Simulation summary

PBEsol run on single zinc adatom at the B-type step edge, with its triangular microfacet, on silver (111) (remark: the same calculation in r2SCAN+rVV10 missed its lab check on metal adatoms) finished: adsorption energy at the base of the step, with respect to an isolated atom (negative means binding) = -1.687 eV